Computed values

AlVC2 (space group P63mc), (11-20) surface, 4.9 Å film | DFT-PBEsol | electron affinity χ: 4.14 eV
HfWTe8 (space group P422, #89), (100) slab, t_film = 13.0 Å | DFT-PBEsol | mean nearest-neighbor separation: 2.829 angstrom | distance between the top and bottom atomic planes of the slab: 10.56 angstrom | shortest interatomic contact: 2.794 angstrom
D03 Fe3Ni | DFT (LDA) (remark: doubtful: it includes the strain energy of another functional's geometry) | ΔH_mix from the Im-3m end members Fe and Ni: 57.51 meV per atom
NaCl-type gallium arsenide | PET-OMat-S (machine-learned potential) | incompressibility: 60 GPa [measured: GaAs (cubic, F-43m): bulk modulus = 75 GPa]
Sr4Sn2BiSbP4 (space group Fmm2, #42), Ba_{Sr} defect (next to 5 P and 1 Sn), substitution level 1/8 | DFT (r2SCAN) | substitutional energy: 0.04 eV
cubic cadmium telluride, (110) slab, t_film = 7.0 Å | hybrid DFT (HSE06) | calculated band gap Eg: 2.21 eV [measured: bulk CdTe (F-43m): band gap = 1.45 eV (bulk)]
palladium diselenide (space group Pa-3, #205), (001) slab, t_film = 9.5 Å | DFT (r2SCAN) | surface energy: 0.27 J m-2
Sn3S2Se4 (space group C2/m, #12), two-dimensional crystal, thickness of 2 layers | DFT (LDA) | VBM depth below vacuum: 6.21 eV
R8 Ge (space group R-3), neutral Ge vacancy (site 2 of 2), 32-atom cell | DFT (LDA) | DOS within ~0.4 eV of EF: 0.237 states/eV per atom
TaMo2N3 (space group Pmm2, #25) | DFT-PBE | DOS within ~0.4 eV of EF: 0.443 states/eV per atom | shear modulus (VRH average): 174.0 GPa | VRH Young's modulus: 445.3 GPa | Hill-averaged Poisson ratio: 0.280
TaNbP2 (space group Pc, #7), (010) slab, t_film = 4.7 Å | DFT (r2SCAN) | mean nearest-neighbor separation: 2.481 angstrom | distance between the top and bottom atomic planes of the slab: 3.816 angstrom | shortest interatomic contact: 2.448 angstrom
NaLiNb2O6 (space group R3, #146) | PBE+U | calculated widest gap in the density of states around EF: 3.136 eV | calculated energy separation between the highest filled and lowest empty states: 3.136 eV
rock-salt NaBr (space group Fm-3m), (110) surface, 12.6 Å film | AM05 | VBM depth below vacuum: 5.75 eV
In3P2As (space group P3m1, #156), (11-20) slab, t_film = 4.3 Å | DFT (LDA) (remark: doubtful: it includes the strain energy of another functional's geometry) | surface energy: 0.59 J m-2
gray As (space group R-3m), (11-20) surface, 5.7 Å film | PET-OMAD-S (machine-learned potential) | surface energy: 0.71 J m-2
Al4TeSe2S (space group P3m1, #156), Cl_{Se} defect (site 1 of 2), substitution level 1/8 | DFT (LDA) (remark: doubtful: it includes the strain energy of another functional's geometry) | substitutional energy: 0.39 eV
GeSiN2O (space group P21, #4), (001) slab, t_film = 9.6 Å | DFT-PBEsol | surface energy: 1.58 J m-2
InGaAsBi (space group R3m, #160), Zn_{In} defect, substitution level 1/7 | r²SCAN+rVV10 | calculated energy separation between the highest filled and lowest empty states: 0.000 eV
TlI (space group Fm-3m), neutral Tl vacancy, 32-atom cell, I-rich | BLYP (remark: doubtful: it includes the strain energy of another functional's geometry) | formation energy: 0.11 eV
WMoSe3Te (space group P3m1), neutral Te-on-Mo antisite, 24-atom cell, from the pure elements | DFT (LDA) (remark: doubtful: it includes the strain energy of another functional's geometry) | formation energy: 4.79 eV
Si3Ge3N8 (space group Pm, #6), neutral V_{N} defect (site 7 of 8), 28-atom supercell, elemental reference states | DFT-PBE | formation energy: 2.78 eV
Ge2ZrTiO8 (space group C222, #21) | DFT-PBEsol | frequency of the highest optical mode at Γ in the computed cell: 821.8 1/cm
InGaP2 (space group R-3m, #166), neutral V_{P} defect, 28-atom host supercell | DFT (r2SCAN) | average outward displacement of the defect's nearest neighbors: 0.198 angstrom | maximum atomic displacement in the host lattice: 0.250 angstrom
In3Ga2P5 (space group I-4m2, #119), (100) slab, t_film = 4.1 Å | PET-OMAD-S (machine-learned potential) | surface energy: 0.63 J m-2